crystal  symmetry  case  theory  specific surface energy [J/m2]
Nb₂MoSi₆(001) slab  C222, No. 21  19.6 Å film  DFT-PBEsol  2.4